Simulation summary

| formula | space group | system | method | computed energy band gap [eV] |
|---|---|---|---|---|
| gamma-MgH2 | Pbcn | +2% biaxial strain in the (001) plane | GW (G0W0@PBEsol) | 5.5 |